With GGA-PBEsol, we obtain for the (100) surface of K2Au3 (Immm) (7.3 Å film) a surface formation energy of 0.49 J m-2.

With PET-MAD-S 1.6 (machine-learned potential), we obtain for the (11-20) surface of Al5PAs4 (R3m) (6.0 Å film) a surface formation energy of 0.90 J m-2.

With EAM (force field), we obtain for the (010) facet of orthorhombic Al2 Co1 Pt2 (Imm2, orthorhombic) (film thickness 5.6 Å) a surface formation energy of 1.76 J m-2.

Calculations on the (112̄0) facet of rhombohedral Al1 In1 Mg1 O4 (R3m, rhombohedral) (film thickness 5.0 Å) with PBE+D3(BJ) (remark: doubtful: it includes the strain energy of another functional's geometry) yield a surface formation energy of 1.61 J m-2.

With GGA-PBE, we obtain for the (110) facet of tetragonal Cs2 Hg1 O2 (I4/mmm, tetragonal) (film thickness 6.4 Å) a surface formation energy of 0.09 J m-2.

Calculations on the (100) facet of orthorhombic ordered Mg₀.₅Zn₀.₅F₂ (Cmmm, orthorhombic) (film thickness 10.1 Å) with GGA-PBEsol (remark: doubtful: it includes the strain energy of another functional's geometry) yield a surface formation energy of 0.56 J m-2.

With PBE+D3(BJ), we obtain for the (100) facet of tetragonal Al2 As3 Ga1 (I4̄m2, tetragonal) (film thickness 8.0 Å) (remark: doubtful: it includes the strain energy of another functional's geometry) a surface formation energy of 0.94 J m-2.

With GGA-PBEsol, we obtain for the (010) facet of orthorhombic Si4 Ta1 Ti1 (Amm2, orthorhombic) (film thickness 3.5 Å) a surface formation energy of 2.25 J m-2.

With GGA-PBEsol, we obtain for the (010) facet of monoclinic N2 O1 Ti1 Zr1 (Cc, monoclinic) (film thickness 5.4 Å) (remark: doubtful: it includes the strain energy of another functional's geometry) a surface formation energy of 1.44 J m-2.

With revPBE, we obtain for the (111) facet of vacancy-ordered double perovskite cesium tin(IV) chloride (Fm3̄m, cubic) (film thickness 18.6 Å) (remark: doubtful: it includes the strain energy of another functional's geometry) a surface formation energy of 0.02 J m-2.

Calculations on the (110) facet of cubic Cd1 Li3 (Fm3̄m, cubic) (film thickness 9.3 Å) with PET-OMat-S (machine-learned potential) yield a surface formation energy of 0.54 J m-2.

Calculations on the (001) facet of alpha-PbO2-type germania (film thickness 7.2 Å) with GGA-PBE (remark: doubtful: it includes the strain energy of another functional's geometry) yield a surface formation energy of 1.20 J m-2.

Calculations on the (100) facet of monoclinic Ag3 Cs1 S2 (C2/m, monoclinic) (film thickness 21.9 Å) with GGA-PBEsol yield a surface formation energy of 0.48 J m-2.

Experimentally, Ni (Fm-3m) has a mean surface energy of 2.28 J/m² (solid-vapor surface). With GGA-PBE, we obtain for the (001) facet of nickel (film thickness 5.3 Å) a surface formation energy of 2.22 J m-2.

Calculations on the (110) facet of tetragonal Ca1 Cl1 P1 Sr1 (P4/mmm, tetragonal) (film thickness 9.1 Å) with GGA-PBEsol yield a surface formation energy of 0.34 J m-2.

With GGA-PBE, we obtain for the (101̄0) facet of L1₁-ordered PtCu (film thickness 3.9 Å) a surface formation energy of 1.70 J m-2.